PET-OMat-S (machine-learned potential) run on ordered WS₁.₂₅Se₀.₇₅ in Pm, No. 6, Pm order with 45% unlike pairs (remark: doubtful: it includes the strain energy of another functional's geometry) finished: energy relative to the Pm order with 35% unlike pairs = -6.020 meV/atom